Simulation summary

Fe3BaO6 [Cmcm, No. 63] by r2SCAN+rVV10 (remark: the magnetic order is undecided) => total magnetic moment per atom 0.40 Bohr magnetons per atom